Calculated properties

one-shot HSE06 on r²SCAN+rVV10 orbitals and geometries run on isolated slab with 2 metal-atom layers built from bulk ferroelectric Pca21 Hf0.5Zr0.5O2 in the (111) orientation, polar axis c, Hf and Zr in alternate planes, 1×2 cell, with 1 × (O²⁻ added on the positive face and O²⁻ taken off on the negative face) per 91 Å² cell (remark: not checked against measurements) finished: energy of the crystal that it was cut from relative to the bulk monoclinic (P21/c) phase = 66.1 meV per cation
r²SCAN on r²SCAN+rVV10 geometries run on isolated slab with 2 metal-atom layers built from bulk ferroelectric Pca21 ZrO2 in the (001) orientation, polar axis c, with 2 H2O taken up on each face per 27 Å² cell, faces named by its polarization as cut (remark: not checked against measurements) finished: energy of the crystal that it was cut from relative to the bulk monoclinic (P21/c) phase = 50.0 meV per cation